K2ZrCu2S4 (#12) / r2SCAN / volume: 20.7 Å³/atom
Mo2Ir3Co3 (#6), +1% uniaxial deformation along [100] / r2SCAN / volume: 13.3 Å³/atom